Calculated properties

RhCuZn4 in C2/m
functional: DFT (r2SCAN)
mean distance between the rhodium site and the 12 closest atoms: 2.651 Å

Cu4AgRh3 in P2/m, #10
functional: DFT-PBEsol
mean distance between the rhodium site and the 12 closest atoms: 2.649 Å